According to r2SCAN, AgGaSiO5 (space group No. 1) has a heat of formation of -1.74 eV atom⁻¹.
At the r²SCAN+U level, BaCo2RuO5 (space group Cm) shows a heat of formation of -1.69 eV atom⁻¹.
At the r²SCAN+rVV10 level, AgGeSiTe4 (space group No. 57) shows a heat of formation of -0.05 eV atom⁻¹.
At the r2SCAN level, Nb5Co4Ge (space group No. 8) shows a heat of formation of -0.19 eV atom⁻¹.
According to r²SCAN+U, Zn2FeScO5 (space group No. 7) has a heat of formation of -2.31 eV atom⁻¹.
According to r²SCAN+rVV10, Y2Ni2S5 (space group No. 123) has a heat of formation of -1.29 eV atom⁻¹.
According to r²SCAN+rVV10, MgNiFeSnSe4 (space group Pmmn) has a heat of formation of -0.61 eV atom⁻¹.
At the r2SCAN level, CuGaMoO5 (space group No. 2) shows a heat of formation of -1.75 eV atom⁻¹.
According to r2SCAN, C15 HfFe2 (space group No. 227) has a heat of formation of -0.26 eV atom⁻¹.
At the r²SCAN+U level, Li4Pb3Ni3Nb2O16 (space group C2/m) shows a heat of formation of -1.85 eV atom⁻¹.
At the r²SCAN+rVV10 level, PtGaTaTe5 (space group P-3m1) shows a heat of formation of -0.37 eV atom⁻¹.
According to r²SCAN+rVV10, ZrRuP2 (space group C2/m) has a heat of formation of -0.94 eV atom⁻¹.